## CaGeTe2 (R-3m)
PET-MAD-S 1.6 (machine-learned potential) results
bulk elastic modulus: 43 GPa

## Mn2GeS4 (I-42m)
PBEsol results
bulk elastic modulus: 31 GPa

## Sc2CuAg (P4/mmm)
PBEsol results
bulk elastic modulus: 95 GPa

## SrYIr4 (F-43m)
HSE06 results
bulk elastic modulus: 190 GPa

## In2STe2 (Imm2)
r²SCAN results
bulk elastic modulus: 20 GPa

## Zr2WIn (P4/mmm)
PET-OMat-S (machine-learned potential) results
bulk elastic modulus: 115 GPa

## Ba2TaO4 (I4/mmm)
SevenNet-0 (machine-learned potential) results
bulk elastic modulus: 80 GPa

## V3In (Pm-3n)
MACE-MPA-0 (machine-learned potential) results
remark: doubtful: the cell is unstable against strain in DFT
bulk elastic modulus: 150 GPa

## Lu3NbO7 (Cmcm)
HSE06 results
bulk elastic modulus: 156 GPa

## LaGaSe2 (Pmc2_1)
PET-OMat-S (machine-learned potential) results
bulk elastic modulus: 56 GPa

## In3Al3P2Sb4 (P3m1)
PBEsol results
bulk elastic modulus: 54 GPa

## TiNbFe (Imma)
HSE06 results
bulk elastic modulus: 185 GPa